(1 1 0)-oriented MnNiN2 surface in I-42d, t_film = 6.0 Å / r²SCAN+rVV10 / electron work function 5.08 eV
(0 0 1)-oriented CoPd2 surface in Immm, t_film = 12.1 Å / BLYP / electron work function 4.20 eV
(11-20)-oriented La6Co2Pd surface in P-31m, t_film = 13.9 Å / DFT-r2SCAN / electron work function 2.61 eV
(1 0 0)-oriented MoRh2Co surface in I4/mmm, t_film = 7.5 Å / DFT (LDA) / electron work function 4.69 eV
TiNiSnS3, 2D slab / mBEEF / electron work function 4.18 eV
(10-10)-oriented D019 Ti3Sn surface, t_film = 10.1 Å / r²SCAN+SOC / electron work function 4.34 eV
(10-10)-oriented Mg2IrAl3 surface in P63/mmc, t_film = 9.1 Å / DFT-PBEsol / electron work function 3.87 eV
Co5Pt6Cu, (010)-oriented slab, film thickness ca. 11 Å, Miller indices {110} in the underlying tetragonal lattice, Ni substitution at the outermost Co positions / DFT-r2SCAN (remark: doubtful: the cell isn't fully relaxed) / electron work function 5.22 eV